Computed values

Crystal; Symmetry; System; Functional; Frequency ω at which the normalized cumulative κL reaches 50% [cm^-1]; Frequency ω at which the normalized cumulative κL reaches 90% [cm^-1]
ZnCo2Te4; Fd-3m; at 600 K; r²SCAN; 41; 96
RhSbS; P2_13; T/K = 600; r²SCAN; 63; 122
alpha-NaAlO2; -; T/K = 300; r²SCAN; 194; 404
Sc4In2O9; P-3c1; T/K = 300; r²SCAN; 72; 149
Na3Mn2SbO6; C2/m; T/K = 300; r2SCAN+U; 70; 197
Mn3TiSe6; R3; at 300 K; r²SCAN; 45; 94
Tl6TeO12; R-3; at 600 K; r²SCAN; 36; 270
In3Se4; R-3m; T/K = 300; r2SCAN+rVV10; 46; 127
ordered ZrSe0.5S1.5; C2/m; T/K = 300; r2SCAN+rVV10; 40; 115
MgMnTeO6; P312; T/K = 600; r2SCAN+U; 102; 228
Mg2MnSnO6; R3; T/K = 600; r2SCAN+U; 84; 228
Sr2LaPtO6; P2_1/c; T/K = 600; r²SCAN; 48; 140
AgGaTeSe; Cc; at 300 K; r2SCAN+rVV10; 29; 85
Ba2MgBiSb; Cmc2_1; T/K = 600; r2SCAN+rVV10; 28; 70
BaAlGeH; P3m1; T/K = 300; r²SCAN; 64; 127
EuFeTeO6; P-31c; T/K = 300; r2SCAN+U; 63; 225